First-principles data

With transition-state theory on HSE06-D3(BJ)//r2SCAN+rVV10 with a ωB97M-V cluster correction, we obtain for the etch step (*Si)3Si• + CH3Cl(g) → (*Si)3SiCl + CH3(g) (the dangling bond taking Cl from CH3Cl) on hydrogen-terminated silicon (111) with one Si-H bond per top-layer atom (1.15 nm² supercell) (remark: r2SCAN+rVV10 missed its lab check on barriers; semilocal DFT tends to lower or remove radicals' barriers) a common logarithm of the rate in s⁻¹ per empty site for crossing the barrier from the gas at 1 Torr and 25 °C of -2.5, a common logarithm of the rate in s⁻¹ per empty site for crossing the barrier from the gas at 1 Torr and 250 °C of 0.1, a common logarithm of the rate in s⁻¹ per empty site for crossing the barrier from the gas at 1 Torr and 600 °C of 1.8, a log10 of the elementary-step rate constant in s⁻¹ from the adsorbed state at T = 25 °C of 3.4 and a log10 of the elementary-step rate constant in s⁻¹ from the adsorbed state at T = 250 °C of 7.3.